Calculated properties

* Pd$_{4}$Ag (space group R-3m), v$_{\mathrm{Ag}}^{0}$ center, 35-site supercell: r²SCAN average outward relaxation of the first-neighbor shell around the defect -0.038 Å, largest host-atom relaxation distance 0.048 Å
* Mg$_{4}$La$_{5}$Al(110) surface (space group P4/mmm), 8.2 Å thick film: HSE06 D(E) averaged from about 0.2 eV below to about 0.2 eV above E$_{F}$ 0.666 states/eV per atom